With r²SCAN, we obtain for an N vacancy near the interface of a Si3N4 layer on the polar faces of Al0.25Ga0.75N (interface 1 (Si3N4 against metal-polar (0001) Al0.25Ga0.75N), 1.4 Å into Al0.25Ga0.75N, bonded to 4 Ga) (remark: one site in one model; shallow levels aren't counted) a stable charge with the Fermi level at the VBM of Al0.25Ga0.75N of 3 e and a stable charge with the Fermi level at the CBM of Al0.25Ga0.75N of 0.00 e.

Calculations on an O vacancy near the interface of a SiO2 layer on the polar faces of Al0.25Ga0.75N (interface 2, Al0.25Ga0.75N (000-1) (N face)/amorphous SiO2, d = 4.1 Å into the SiO2, site bonded to 2 Si atoms) with HISS (remark: one site in one model; shallow levels aren't counted) yield a stable charge with the Fermi level at the VBM of Al0.25Ga0.75N of 2 e and a stable charge with the Fermi level at the CBM of Al0.25Ga0.75N of 0.00 e.